Computed values

| Crystal | System | Functional | Remark | Result |
|---|---|---|---|---|
| [Y(OH)₃(H₂O)₄] in aqueous solution | capped octahedral, singlet | B3LYP-D4/C-PCM with no outer waters | - | O–H distance for the bond involving the most positive hydrogen atom 0.970 Å; zero-point vibrational energy (ZPVE) 340.9 kJ mol⁻¹; ligancy of Y 7 |
| non-crystalline In–Ga–Zn oxide with [In]:[Ga]:[Zn] = 4:1:1 | O atom (bonded to 2 In, 1 Ga and 1 Zn; 3.93 Å from the defect) at an O vacancy holding two H (charge 0; as two H on metals; the missing O was bonded to 3 In and 1 Zn; nearest metals In at 2.1 Å, In at 2.1 Å, In at 2.1 Å, In at 3.3 Å and In at 3.8 Å) | r2SCAN meta-GGA | such values missed their lab check; a learned potential made the glass; includes a lasting rearrangement of the glass | NQCC C_Q for ¹⁷O 2.25 MHz; quadrupole asymmetry parameter η 0.84 |
| the aqueous cleavage of the Si-N bond of Si(NH2)2F-NH2 (a cluster model of silicon nitride) by HF with H3O⁺ | 3 further explicit waters, etchant at 1 mol/L, its parts already together, associative path | ωB97M-V/C-PCM//B3LYP-D4 | this method missed its lab check; a lower path may exist; ωB97M-V's Si-N barriers are far below those from measured etch rates | Gibbs free energy of activation ΔG‡ at 25 °C for the greatest climb from the reactants or any previously reached minimum 53.1 kJ mol⁻¹; log10 of the per-bond transition state theory rate in s⁻¹ at 25 °C with 1 M preformed etchant complex 3.5 |
| Gd,Ta-codoped polar orthorhombic HfO₂ (Pca2₁) with 12.5% Gd and 12.5% Ta on the cation sites | stress-free boundary conditions, one quasirandom Hf₂₄Gd₄Ta₄O₆₄ simulation cell, whole-cell polarization switching that swaps polar and spacer layers | r2SCAN+rVV10 | not checked against measurements; another path to the same state is lower | polarization switching barrier 67.5 meV per formula unit |
| monoclinic HfO₂(001) hydroxylated to 7.6 bridged OH groups/nm² | surface Hf atom (bonded to 6 O, and to N of the adsorbate; 0.9 Å below the adsorbate-free surface's top heavy atom) beside the adsorbed product of the step O-H* + Hf(NEtMe)4 → O-Hf(NEtMe)3* + HNEtMe, surface coverage 0.95 nm⁻² | HSE06 ΔSCF on r2SCAN+rVV10 geometries | its lab check passed, but had no case like this; the product may have lower forms; less sure for a transition metal in a compound | XPS chemical shift of Hf 4f7/2 from the substrate component -0.01 eV |
| low quartz (silica) | arsenic–hydrogen complex (As_Si–Hᵢ), spin state with total moment 1 μB for defect charge -1 and 0 μB for defect charge -2, metastable form of the defect at charge -1 | r2SCAN meta-GGA | one charge is never the lowest (negative U); the pair isn't bound at some charges; such barriers missed their lab check, and real ones can be far lower | classical barrier to electron trapping by the defect in charge state -1, from configuration-coordinate curves 0.06 eV; Marcus barrier for conduction-band electron capture by the -1 charge state 0.05 eV; Marcus activation energy for hole capture by the defect in charge state -2 1.89 eV |
| gaseous SnH2(tBu) | name: (tert-butyl)dihydridotin | ωB97M-V//ωB97X-D3(BJ) | - | Sn 5p character of the orbital vacated on vertical ionization 68 %; Sn 5s character of the orbital vacated on vertical ionization 10 %; C 2p character of the orbital vacated on vertical ionization 10 %; H 1s character of the orbital vacated on vertical ionization 9 %; root-mean-square radius of the orbital emptied on vertical ionisation 1.9 Å |
| a-InGaO (In:Ga = 1:2) | O atom (bonded to 3 Ga; 3.08 Å from the defect) at an O vacancy (charge +2; the missing O was bonded to 1 In and 2 Ga; nearest metals Ga at 1.8 Å, Ga at 2.2 Å, In at 2.7 Å, Ga at 3.5 Å and Ga at 3.5 Å) | LAK on r2SCAN geometries | such values missed their lab check; a learned potential made the glass; includes a lasting rearrangement of the glass | NQCC C_Q for ¹⁷O 4.45 MHz |